DFT results

Within r²SCAN+SOC, the Cd_In defect in Mg5PdIn (P4/mmm) (1 of 4 replaced) (remark: doubtful: it includes the strain energy of another functional's geometry) is found to have a ΔE_sub of 0.35 eV.